Computed values

| Crystal | Space group | System | Method | Shortest fluorine-carbon distance [Å] | Separation of the fluorine atom from the closest ideal F-neighboring carbon lattice site [Å] | F jump distance [Å] |
|---|---|---|---|---|---|---|
| cubic CHf | Fm-3m, No. 225 | F hopping between interstitial positions, kick-out ground state F_C, highest-energy saddle point of three-dimensional diffusion, 1 C nearest neighbours | r2SCAN | 1.52 | 1.09 | 1.33 |